formula & space group & experimental value & theory & result \\
\hline
Rb₄HgPu₃S₈ & R3̄m, #166 & - & r2SCAN+rVV10 & average volume per atom 27.6 Å3/atom \\
V₅W₃O₂₀ & P1̄, #2 & - & r2SCAN+U & effective density of states at the valence band edge at 300 K 1e+20 per cm³; spacing between the uppermost valence band and the next one of like spin 0.01 eV; absolute energy difference between the majority- and minority-spin VBMs 1.28 eV \\
RbPbPaS₄ & Imma, #74 & - & r2SCAN+rVV10 & CBM effective mass 5.60 mₑ \\
SnBiAs₂ & R3m, #160 & - & r2SCAN+rVV10 & occupied Bi 6p band center relative to the Fermi level -3.26 eV; arsenic 4s occupation number per atom 1.7; occupied As 4s band center relative to the Fermi level -10.46 eV; arsenic 4p occupation number per atom 3.5; occupied As 4p band center relative to the Fermi level -2.79 eV \\
SrAu₄Ga & Cmcm, #63 & - & r2SCAN & EFG V_zz (Sr) -2.73 ×10²¹ V/m²; η_Q(Sr) 0.67; magnitude of the Sr quadrupole coupling constant 20.1 MHz; highest-frequency Sr NQR line 3.23 MHz; EFG V_zz (Ga) 5.87 ×10²¹ V/m²; η_Q(Ga) 0.61 \\
La2ScPt4Si3 & P-4m2 & - & r2SCAN & volume-specific absorption cross-section σ_abs/V of a small sphere in H₂O (400–700 nm) 17 μm²/μm³; volume-specific absorption cross-section σ_abs/V of a small sphere in H₂O (700–1350 nm) 9.1 μm²/μm³ \\
inverse spinel NiGa₂O₄ & Imma, #74 & - & r2SCAN+U shifted to the HSE06 gap & RI (long-wavelength limit) 1.93; electronic contribution to the dielectric constant 3.72; refractive index at a wavelength of 589 nm 1.97; Δn (long-wavelength limit) 0.019; double refraction for 589 nm light 0.025; Abbe number 34 \\
V₃O(PO₄)₃ & P2₁/m, #11 & - & r2SCAN+U & calculated E_g 0.46 eV \\
Na₄BiInO₆ & C2, #5 & - & r2SCAN & average Bader volume of Na 8.0 Å3; average Bader volume of Bi 12.8 Å3; average Bader volume of In 12.1 Å3; average Bader volume of O 15.8 Å3 \\
Mg₅In₂Ga₂ & Cmce, #64 & - & r2SCAN & worst-axis resistivity scaling figure of merit ρ_0 × λ 21.5 ×10⁻¹⁶ Ω m² \\
RbGa3Cl8 & C2/m & - & r2SCAN+rVV10 shifted to the HSE06 gap & RI (long-wavelength limit) 1.72; electronic contribution to the dielectric constant 2.94; refractive index at a wavelength of 589 nm 1.75; Δn (long-wavelength limit) 0.038; double refraction for 589 nm light 0.041; Abbe number 32 \\
K₆TiF₁₂ & R3̄, #148 & - & r2SCAN & magnetisation μ_0M 0.066 T; degree of spin polarisation at the Fermi energy -100 % \\
CsFePuCl₆ & C2, #5 & - & r2SCAN+U & average Bader volume of Cs 39.7 Å3; average Bader volume of Fe 11.2 Å3; average Bader volume of Pu 20.7 Å3; average Bader volume of Cl 33.7 Å3 \\
Ti₆AlSn & P6̄m2, #187 & - & r2SCAN & L* value 79; a* 0.00; CIE b* 4; colour coordinate C* (CIELAB) 4 \\
Rb₂CaThO₄ & P2/m, #10 & - & r2SCAN & CBM effective mass 0.69 mₑ \\
Ni₉Ga₂Sn & P4/mmm, #123 & - & r2SCAN & logarithmic volume derivative of the magnetic moment 1.31; K 196 GPa \\
Ca₂PdBi₂ & C2/m, #12 & - & r2SCAN+rVV10 & Fermi-level density of states 0.38 per eV per atom \\
Ag₁₂TeO₇ & R3̄, #148 & - & r2SCAN & ε_2^inter(0.5 eV) 22; ε_2^inter(0.75 eV) 9.7; ε_2^inter(1 eV) 11; ε_2^inter(1.25 eV) 8.5; ε_2^inter(1.5 eV) 6.4; ε_2^inter(2 eV) 5.8 \\
C₆H₅ClN₆ & Pc, #7 & - & r2SCAN+rVV10 & average Bader volume of C 8.1 Å3; average Bader volume of H 5.3 Å3; average Bader volume of N 14.5 Å3; average Bader volume of Cl 30.5 Å3 \\
FeNi₃Cu & P2₁/m, #11 & - & r2SCAN & total magnetic moment per atom 0.97 μ_B/atom \\
WCo₃Ni₄ & I4/mmm, #139 & - & r2SCAN & nearest-neighbour Co–Co distance 2.46 Å; nearest-neighbour Ni–Ni distance 2.46 Å; d_NN(W–Co) 2.46 Å \\
VO₂ & Pbca, #61 & VO2 (P21/c): Debye temperature = 750 K & r2SCAN+U & ratio of bulk to shear moduli (K/G) 2.22; longitudinal acoustic velocity 8.76 km s⁻¹; v_t 4.64 km s⁻¹; mean sound speed 5.19 km s⁻¹; Debye temperature (Θ_D) 711 K; minimum lattice thermal conductivity 2.1 W/m-K \\
Sc₃RuZn₂ & Cmmm, #65 & - & r2SCAN & magnitude of the Zn quadrupole coupling constant 1.20 MHz; highest-frequency Zn NQR line 0.336 MHz \\
RbDyS2 & R-3m & - & r2SCAN+rVV10 & CBM effective mass 0.53 mₑ \\